Calculations on cubic Laves phase Au2Na with PBE (remark: without LO-TO splitting) yield a maximum zone-center phonon frequency (no LO-TO splitting) of 191 cm⁻¹.
Calculations on GeZr2O6 (C2, monoclinic) with PBE yield a Voigt–Reuss–Hill shear modulus of 11.06 GPa, a Hill-averaged Young's modulus of 22.13 GPa, a ν_VRH of 0.001, a polycrystalline longitudinal sound velocity of 2.725 km/s and a speed of sound (shear waves, polycrystal) of 1.926 km/s.